Simulation summary

We ran r²SCAN on Nd₄Mg₇Ge₆ (C2/m, No. 12) (remark: 4f moments left out) and found that its net magnetization is 0.00 Bohr magnetons per atom.
We ran r²SCAN on Ni₃Zn₄ (P6₃/m, No. 176) and found that its net magnetization is 0.00 Bohr magnetons per atom.